Ca2AlCoO5 (P1)
functional: PET-OMat-S (machine-learned potential)
remark: not the ground state
ΔH_mix relative to Ca2Al2O5 (Ima2) and Ca2Co2O5 (Ima2): 4.473 meV/atom